Computed values

Formula; Symmetry; Case; Functional; Mean atomic volume [Å^3/atom]
YNi2Ge2; I4/mmm, #139; -; r2SCAN+rVV10; 15.7
(C4H8O2)(Br2); C2/m, #12; -; vdW-DF2; 11.8
SrPdH3; Pm-3m, #221; -; DFT-r2SCAN; 11.2
RaTcI6; R-3m, #166; -; r2SCAN+rVV10; 39.9
NiMnF4; I4_1md, #109; -; DFT-r2SCAN; 12.0
Cs4CoO2Te; Cmmm; -; DFT-r2SCAN; 44.0
RbNa3SnO3; P-3, #147; -; DFT-r2SCAN; 22.6
Cs3InH6; Fm-3m, #225; -; DFT-r2SCAN; 21.8
LiIn2SbO6; Pmn2_1, #31; -; DFT-r2SCAN; 12.2
Mn3FeP4; R3; -; DFT-PBE; 11.4
V3Ni5B12; Pm, #6; -; DFT-r2SCAN; 7.8
La2Sc3Ta4N11; C2/m, #12; no spin; DFT-PBE; 12.3